a-SiC:H (42 at.% H, Si<sub>40</sub>C<sub>44</sub>H<sub>60</sub>), one CH4 molecule, at one cell's bottleneck, in a ring of 9 Si and 9 C atoms, centred 1.53 Å from the nearest atom of the undisturbed glass, closest contact H to H 1.67 Å | r2SCAN+rVV10 (remark: not checked against measurements; the glass is a bond-switching model) | permeation barrier (highest point on the lowest-barrier path through the glass, relative to the free gas) 2.52 eV | bottleneck energy of the easiest diffusion path through the glass, relative to the most stable site 2.89 eV | zero-point contribution to the permeation barrier 0.14 eV
densified amorphous SiO2, one Cl2 molecule, at one cell's bottleneck, in a ring of 8 Si and 8 O atoms, centred 2.12 Å from the nearest atom of the undisturbed glass, closest contact Cl to O 2.65 Å | rev-vdW-DF2 on r2SCAN+rVV10 geometries (remark: not checked against measurements; the glass is a bond-switching model; for the intact gas, which may also react with the glass; a lower path may be missing) | permeation barrier (highest point on the lowest-barrier path through the glass, relative to the free gas) 3.55 eV | bottleneck energy of the easiest diffusion path through the glass, relative to the most stable site 3.13 eV
hydrogenated amorphous carbon with 36 atomic percent hydrogen (simulated as C<sub>96</sub>H<sub>54</sub>), one He atom, at one cell's bottleneck, in a ring of 21 C atoms, centred 1.48 Å from the nearest atom of the undisturbed glass, closest contact He to H 1.77 Å | PBE0-D3(BJ) on r2SCAN+rVV10 geometries (remark: not checked against measurements; the glass is a bond-switching model) | permeation barrier (highest point on the lowest-barrier path through the glass, relative to the free gas) 0.42 eV | bottleneck energy of the easiest diffusion path through the glass, relative to the most stable site 0.47 eV
methyl-terminated OSG (SiCOH) with Me/Si ≈ 0.67 (Si<sub>27</sub>C<sub>18</sub>O<sub>45</sub>H<sub>54</sub> cell), one CO2 molecule | r2SCAN+rVV10 (remark: not checked against measurements; the glass is a bond-switching model; in some cells one of the path's saddles is unconfirmed, so the barrier may be too low, or a lower path may be missing, or what the saddle joins is unconfirmed, or the top is approximate, as no saddle converged) | overall permeation barrier along the optimal minimum-energy path (MEP) through the glass, referenced to the isolated gas species (5-cell median) -0.03 eV | zero-point-corrected permeation barrier (maximum along the most favorable pathway through the glass, referenced to the isolated gas-phase species, median of 5 simulation cells) 0.00 eV | median diffusion activation energy E<sub>D</sub> (5 cells, maximum along the most favourable pathway through the glass, measured from the most stable site) 0.38 eV | diffusion activation barrier E<sub>D</sub> with zero-point vibrational energy (deepest well to the highest point on the easiest path through the amorphous matrix, median for 5 cells) 0.38 eV
amorphous silicon oxycarbide with 9% C and no H (modelled as Si42C10O64), one Ne atom, at one cell's bottleneck, in a ring of 10 Si, 1 C and 9 O atoms, centred 2.34 Å from the nearest atom of the undisturbed glass, closest contact Ne to O 2.43 Å | r2SCAN+rVV10 (remark: not checked against measurements; the glass is a bond-switching model) | permeation barrier (highest point on the lowest-barrier path through the glass, relative to the free gas) 0.16 eV | bottleneck energy of the easiest diffusion path through the glass, relative to the most stable site 0.31 eV | zero-point contribution to the permeation barrier 0.02 eV
BSG oxide with a 4:15 B-to-Si atomic ratio (simulation cell Si<sub>30</sub>B<sub>8</sub>O<sub>72</sub>), one Ar atom, at one cell's bottleneck, in a ring of 7 Si, 1 B and 8 O atoms, centred 1.94 Å from the nearest atom of the undisturbed glass, closest contact Ar to O 2.65 Å | PBE0-D3(BJ) on r2SCAN+rVV10 geometries (remark: not checked against measurements; the glass is a bond-switching model) | permeation barrier (highest point on the lowest-barrier path through the glass, relative to the free gas) 1.45 eV | bottleneck energy of the easiest diffusion path through the glass, relative to the most stable site 1.68 eV
Si<sub>28</sub>B<sub>6</sub>P<sub>4</sub>O<sub>75</sub> model of BPSG with three B and two P for every 14 Si, one Ne atom, at one cell's bottleneck, in a ring of 5 Si, 3 B, 1 P and 9 O atoms, centred 1.92 Å from the nearest atom of the undisturbed glass, closest contact Ne to B 2.30 Å | r2SCAN on r2SCAN+rVV10 geometries (remark: not checked against measurements; the glass is a bond-switching model; the top is approximate, as no saddle converged) | permeation barrier (highest point on the lowest-barrier path through the glass, relative to the free gas) 0.65 eV | bottleneck energy of the easiest diffusion path through the glass, relative to the most stable site 0.73 eV
SiN:H (amorphous, H content 20 at.%, model Si<sub>44</sub>N<sub>62</sub>H<sub>26</sub>), one H2 molecule, at one cell's bottleneck, in a ring of 10 Si and 10 N atoms, centred 1.68 Å from the nearest atom of the undisturbed glass, closest contact H to H 1.94 Å | r2SCAN+rVV10 (remark: not checked against measurements; the glass is a bond-switching model) | permeation barrier (highest point on the lowest-barrier path through the glass, relative to the free gas) 0.45 eV | bottleneck energy of the easiest diffusion path through the glass, relative to the most stable site 0.61 eV | zero-point contribution to the permeation barrier 0.12 eV
methylated silica glass (SiCOH) with three Si atoms per methyl group (simulation cell Si<sub>30</sub>C<sub>10</sub>O<sub>55</sub>H<sub>30</sub>), one HCl molecule, at one cell's bottleneck, centred 1.31 Å from the nearest atom of the undisturbed glass, closest contact H to H 2.37 Å | r2SCAN+rVV10 (remark: not checked against measurements; the glass is a bond-switching model; what the saddle joins is unconfirmed; a lower path may be missing; the top is approximate, as no saddle converged) | permeation barrier (highest point on the lowest-barrier path through the glass, relative to the free gas) 0.51 eV | bottleneck energy of the easiest diffusion path through the glass, relative to the most stable site 0.97 eV | zero-point contribution to the permeation barrier 0.04 eV
OSG (SiCOH) with a Si-CH<sub>2</sub>-Si to Si-O-Si ratio of 1:3 (Si<sub>32</sub>C<sub>16</sub>O<sub>48</sub>H<sub>32</sub> cell), one CH4 molecule | PBE0-D3(BJ) on r2SCAN+rVV10 geometries (remark: not checked against measurements; the glass is a bond-switching model; in some cells one of the path's saddles is unconfirmed, so the barrier may be too low) | overall permeation barrier along the optimal minimum-energy path (MEP) through the glass, referenced to the isolated gas species (5-cell median) 0.82 eV | median diffusion activation energy E<sub>D</sub> (5 cells, maximum along the most favourable pathway through the glass, measured from the most stable site) 1.13 eV
amorphous sp²-bonded BN, one NH3 molecule, at one cell's bottleneck, in a ring of 9 B and 9 N atoms, centred 2.48 Å from the nearest atom of the undisturbed glass, closest contact H to N 1.96 Å | r2SCAN+rVV10 (remark: not checked against measurements; the glass is a bond-switching model; for the intact gas, which may also react with the glass; the barrier is only a lower bound for its path; one of the path's saddles is unconfirmed, so the barrier may be too low; a lower path may be missing) | permeation barrier (highest point on the lowest-barrier path through the glass, relative to the free gas) 0.46 eV | zero-point contribution to the permeation barrier 0.11 eV
PSG with a 1:8 P:Si atomic ratio (modeled as Si<sub>32</sub>P<sub>4</sub>O<sub>74</sub>), one H2O molecule, at one cell's bottleneck, in a ring of 9 Si, 2 P and 11 O atoms, centred 1.54 Å from the nearest atom of the undisturbed glass, closest contact H to O 1.61 Å | PBE0-D3(BJ) on r2SCAN+rVV10 geometries (remark: not checked against measurements; the glass is a bond-switching model) | permeation barrier (highest point on the lowest-barrier path through the glass, relative to the free gas) 0.34 eV | bottleneck energy of the easiest diffusion path through the glass, relative to the most stable site 0.80 eV
non-crystalline SiCN hydrogenated to 39 at.% H (cell formula Si<sub>36</sub>N<sub>22</sub>C<sub>28</sub>H<sub>54</sub>), one Xe atom, at one cell's bottleneck, in a ring of 12 Si, 5 C and 7 N atoms, centred 1.47 Å from the nearest atom of the undisturbed glass, closest contact Xe to H 2.54 Å | rev-vdW-DF2 on r2SCAN+rVV10 geometries (remark: not checked against measurements; the glass is a bond-switching model) | permeation barrier (highest point on the lowest-barrier path through the glass, relative to the free gas) 3.04 eV | bottleneck energy of the easiest diffusion path through the glass, relative to the most stable site 3.43 eV
amorphous TiO<sub>2</sub> network, one H2O molecule | PBE0-D3(BJ) on r2SCAN+rVV10 geometries (remark: not checked against measurements; a learned potential made the glass; for the intact gas, which may also react with the glass; in some cells the gas reacts beyond the saddle, or a lower path may be missing, or the gas only turns or shifts at the saddle) | overall permeation barrier along the optimal minimum-energy path (MEP) through the glass, referenced to the isolated gas species (5-cell median) 1.51 eV | median diffusion activation energy E<sub>D</sub> (5 cells, maximum along the most favourable pathway through the glass, measured from the most stable site) 2.11 eV
a-Si:H supercell of composition H<sub>12</sub>Si<sub>108</sub> (hydrogen atomic fraction 10%), one Ar atom, at one cell's bottleneck, in a ring of 11 Si atoms, centred 1.8 Å from the nearest atom of the undisturbed glass, closest contact Ar to H 2.40 Å | rev-vdW-DF2 on r2SCAN+rVV10 geometries (remark: not checked against measurements; a learned potential made the glass; bonds of the glass change) | permeation barrier (highest point on the lowest-barrier path through the glass, relative to the free gas) 3.82 eV | bottleneck energy of the easiest diffusion path through the glass, relative to the most stable site 4.04 eV